With r²SCAN, we obtain for RhIrO4 in Cmmm a ρ of 9.46 g/cc, a decomposition energy ΔE_d (compound minus competing phases) of -9 meV atom⁻¹, an atomisation energy per atom of 4.97 eV per atom and a D(E_F) of 0.40 per eV per atom. Calculations on HfZr3I4F12 in No. 12 with r²SCAN yield a ρ of 4.57 g/cc, a decomposition energy ΔE_d (compound minus competing phases) of 30 meV atom⁻¹ and an atomisation energy per atom of 5.23 eV per atom. Calculations on Cs2Sc6S9 in No. 162 with r²SCAN yield a ρ of 3.35 g/cc, a decomposition energy ΔE_d (compound minus competing phases) of 5 meV atom⁻¹, an atomisation energy per atom of 5.17 eV per atom and a D(E_F) of 0.30 per eV per atom. With r²SCAN, we obtain for Ir2Ga2Sn in No. 60 a ρ of 12.74 g/cc, a decomposition energy ΔE_d (compound minus competing phases) of 35 meV atom⁻¹, an atomisation energy per atom of 5.01 eV per atom and a D(E_F) of 0.10 per eV per atom. Calculations on BaAg7FeV7F48 in No. 12 with r2SCANh yield a ρ of 4.14 g/cc and a decomposition energy ΔE_d (compound minus competing phases) of 34 meV atom⁻¹. Calculations on NiSb2 in Pnnm with r²SCAN yield a ρ of 7.92 g/cc, a decomposition energy ΔE_d (compound minus competing phases) of -22 meV atom⁻¹, an atomisation energy per atom of 3.44 eV per atom and a D(E_F) of 0.42 per eV per atom. In experiments on it, the density is 8.01 g/cm³ (marcasite, 298 K). With r2SCAN+rVV10, we obtain for LiY2AgTe4 in No. 4 a ρ of 5.65 g/cc, a decomposition energy ΔE_d (compound minus competing phases) of 26 meV atom⁻¹ and an atomisation energy per atom of 4.22 eV per atom. Calculations on Cu3MgGaGeO6 in C2 with r²SCAN yield a ρ of 5.77 g/cc, a decomposition energy ΔE_d (compound minus competing phases) of -6 meV atom⁻¹ and an atomisation energy per atom of 4.69 eV per atom. With r2SCAN+rVV10, we obtain for CdSnF6 in No. 148 a ρ of 5.05 g/cc and an atomisation energy per atom of 3.90 eV per atom. With r²SCAN, we obtain for Li3Ga7Ge6N16 in No. 173 a ρ of 5.43 g/cc, a decomposition energy ΔE_d (compound minus competing phases) of 7 meV atom⁻¹ and an atomisation energy per atom of 4.42 eV per atom. With r²SCAN, we obtain for SrY2Zr6N9 in R-3m a ρ of 6.63 g/cc, a decomposition energy ΔE_d (compound minus competing phases) of 16 meV atom⁻¹, an atomisation energy per atom of 6.71 eV per atom and a D(E_F) of 0.19 per eV per atom. With r²SCAN, we obtain for Ca3Ir2 in R-3 a ρ of 6.82 g/cc, a decomposition energy ΔE_d (compound minus competing phases) of 162 meV atom⁻¹, an atomisation energy per atom of 4.34 eV per atom and a D(E_F) of 0.52 per eV per atom.